Computed values

rev-vdW-DF2 predicts that the reaction chain-C6* → CCCCC* + C* on Al/Sc-terminated Al3Sc(111) (chain-C6: a chain of bare carbon atoms) (remark: the surface itself rearranges) has a breaking C–C bond length in the transition state of 2.03 Å, an absolute value of the transition-state imaginary frequency, frozen slab of 228 cm^-1, a transition-state net Bader charge of the adsorbate of -5.91 e and an E_ZPE(TS) − E_ZPE(IS) of -0.06 eV.